Q: What does DFT-r2SCAN give for the PtZnMgO$_{4}$ (110) surface [#74] (top layer a half-occupied layer of Zn, then 2 O, from the bulk band edges)?
A: The ionization potential (IP) is 5.48 eV.

Q: What does r²SCAN+U+rVV10 give for the ferrous iodide (11$\bar{1}$) surface [#12] (top layer I, then Fe, from the bulk band edges)?
A: The ionization potential (IP) is 6.41 eV.

Task: estimate the DFT-HSE06 result for the 57R-silicon carbide (01$\bar{1}$2) surface [#160] (top layer SiC (out of Si$_{4}$C$_{4}$), then a half-occupied layer of Si$_{4}$C$_{4}$, a half-occupied layer of Si$_{4}$C$_{4}$, Si$_{2}$C$_{2}$ (out of Si$_{3}$C$_{3}$), Si$_{4}$C$_{3}$ (out of Si$_{4}$C$_{4}$) and Si$_{4}$C$_{4}$, from the bulk band edges).
Answer: ionization potential (IP) 6.29 eV
When SiC (phase not stated) is measured, the ionisation energy is 6.46 eV (p-type; sum of electron affinity and band gap).

Task: estimate the DFT-HSE06 result for the half-Heusler SnRhTa (100) surface (top layer a half-occupied layer of Rh, then TaSn, from the bulk band edges).
Answer: ionization potential (IP) 4.99 eV

Q: What does DFT-HSE06 give for the Heusler SnTiRu$_{2}$ (100) surface (top layer a half-occupied layer of Ru, then TiSn, from the bulk band edges)?
A: The ionization potential (IP) is 3.05 eV.

Q: What does DFT-HSE06 give for the ordered MgTe$_{0.2}$Se$_{0.8}$ (001) surface [#119] (top layer a half-occupied layer of Mg, then Te, from the bulk band edges)?
A: The ionization potential (IP) is 5.41 eV.

Q: What does DFT-HSE06 give for the aluminum nitride (001) surface [#136] (top layer AlN, then AlN, from the bulk band edges)?
A: The ionization potential (IP) is 6.61 eV.
Experiment gives AlN (P63mc) an ionisation energy of 9.5 eV (air-exposed epitaxial film, unchanged after sputter and anneal, synchrotron ARUPS).

Task: estimate the DFT-r2SCAN result for the CrMnK$_{3}$O$_{8}$ (11$\bar{2}$0) surface [#160] (top layer 2 O, then K$_{3}$MnCrO$_{4}$, from the bulk band edges).
Answer: ionization potential (IP) 6.80 eV

Task: estimate the DFT-r2SCAN result for the (0001) surface of hexagonal Li2O2 [P63/mmc] (ending in half a plane of Li over O, from the bulk band edges).
Answer: ionization potential (IP) 3.17 eV

Q: What does r²SCAN+U give for the VMgO$_{2}$ (10$\bar{1}$4) surface [#166] (top layer VMgO2, then VMgO2, from the bulk band edges)?
A: The ionization potential (IP) is 2.23 eV.

Task: estimate the DFT-r2SCAN result for the gadolinium niobate (112) surface [#88] (top layer O, then 2 O, from the bulk band edges).
Answer: ionization potential (IP) 7.64 eV

Q: What does r²SCAN+rVV10 give for the copper(I) azide (110) surface [#141] (top layer N, then CuN, from the bulk band edges)?
A: The ionization potential (IP) is 4.74 eV.

Q: What does DFT-r2SCAN give for the (116) surface of Ba2ZnF6 [I4/mmm] (ending in F over half a plane of F and Ba, from the bulk band edges)?
A: The ionization potential (IP) is 7.09 eV.

Task: estimate the DFT-HSE06 result for the Al$_{2}$Ca$_{5}$Si$_{3}$O$_{14}$ (10$\bar{1}$) surface [#15] (top layer Si, then CaO, from the bulk band edges).
Answer: ionization potential (IP) 6.48 eV

Task: estimate the DFT-HSE06 result for the Ti$_{3}$La$_{2}$Li$_{2}$O$_{10}$ (103) surface [#139] (top layer a half-occupied layer of TiO, then O, from the bulk band edges).
Answer: ionization potential (IP) 6.77 eV

Task: estimate the DFT-HSE06 result for the cubic MgPb$_{2}$TeO$_{6}$ (110) surface (top layer 2 O, then Pb$_{2}$MgTeO$_{2}$, from the bulk band edges).
Answer: ionization potential (IP) 6.98 eV

Q: What does r²SCAN+U+rVV10 give for the CoCl$_{2}$·H$_{2}$O (010) surface [#33] (top layer H, then O, from the bulk band edges)?
A: The ionization potential (IP) is 6.83 eV.

Task: estimate the r²SCAN+rVV10 result for the (001) surface of Sr2SnGeTe4 [P2/m] (ending in half a plane of SnGe over 2 Te, from the bulk band edges).
Answer: ionization potential (IP) 4.74 eV

Q: What does r²SCAN+rVV10 give for the Al(OH)$_{2}$Br·2H$_{2}$O (010) surface [#15] (top layer 2 H, then 2 O, from the bulk band edges)?
A: The ionization potential (IP) is 6.96 eV.

Q: What does DFT-r2SCAN give for the (11-23) surface of YAB (YAl3(BO3)4) [R32] (ending in 2 O (out of 3 O) over B, Al (out of Al2BO), half a plane of O, half a plane of O, Al, half a plane of B, O (out of YO), half a plane of O and 3 O, from the bulk band edges)?
A: The ionization potential (IP) is 7.72 eV.

Q: What does r²SCAN+rVV10 give for the Ba$_{4}$Sb$_{2}$SiSe$_{11}$ (010) surface [#36] (top layer Se, then Se, from the bulk band edges)?
A: The ionization potential (IP) is 4.92 eV.

Q: What does DFT-r2SCAN give for the (100) surface of BaCu(PO4)F [P212121] (ending in O over O, from the bulk band edges)?
A: The ionization potential (IP) is 6.31 eV.

Task: estimate the DFT-HSE06 result for the AgLaBaTe$_{3}$ (011) surface [#63] (top layer Ag, then Te, from the bulk band edges).
Answer: ionization potential (IP) 5.58 eV

Q: What does DFT-HSE06 give for the (110) surface of La3BiO7 [Cmcm] (ending in half a plane of O over 3 O, from the bulk band edges)?
A: The ionization potential (IP) is 6.43 eV.

Task: estimate the DFT-r2SCAN result for the Mg$_{3}$NF$_{3}$ (210) surface [#221] (top layer Mg$_{2}$NF, then MgF$_{2}$, from the bulk band edges).
Answer: ionization potential (IP) 5.18 eV

Task: estimate the DFT-HSE06 result for the SnAl$_{2}$S$_{4}$ (011) surface [#66] (top layer 2 S, then Al, from the bulk band edges).
Answer: ionization potential (IP) 6.62 eV

Task: estimate the DFT-HSE06 result for the LaSi$_{2}$P$_{6}$ (110) surface [#36] (top layer 2 P, then SiP$_{2}$, from the bulk band edges).
Answer: ionization potential (IP) 5.34 eV

Task: estimate the DFT-r2SCAN result for the (001) surface of K3NS2O6·H2O [P-1] (ending in H over KO, from the bulk band edges).
Answer: ionization potential (IP) 6.12 eV

Q: What does r²SCAN+U give for a (100)-oriented surface of Sr2CoTaO6 [Fm-3m, cubic] (CoTaO4-terminated, with Sr2O2 beneath, from the bulk band edges)?
A: The ionization potential (IP) is 6.43 eV.

Task: estimate the DFT-HSE06 result for the In$_{6}$TeO$_{12}$ (0001) surface [#148] (top layer 3 O, then 3 O and 3 In, from the bulk band edges).
Answer: ionization potential (IP) 8.09 eV

Task: estimate the DFT-HSE06 result for the Ca$_{2}$Al(SO$_{4}$)$_{2}$ClF$_{2}$·4H$_{2}$O (100) surface [#87] (top layer 2 H (out of O$_{2}$H$_{2}$), then O, 2 O (out of O$_{2}$H$_{2}$) and 2 H, from the bulk band edges).
Answer: ionization potential (IP) 8.38 eV

Task: estimate the DFT-HSE06 result for the (10-1) surface of Gd2B4O9 [P-1] (ending in BO over O, from the bulk band edges).
Answer: ionization potential (IP) 8.35 eV